DFT results

4H-SiC(0001̄) with one H on each top C atom, recoil ejection of Si from the surface, kick along the outward normal to the Si atom, which has 4 Si-C bonds to the surface and lies 1.70 Å below the highest atom, 0.98 nm² cell at 0 K / DFT (r2SCAN) (remark: Bader's method divides the host's own bonds unreliably) / Bader partial charge on the recoil silicon atom before it is kicked: 2.74 e / mean Bader charge ⟨q_C⟩ of its bonding partners before the recoil: -2.25 e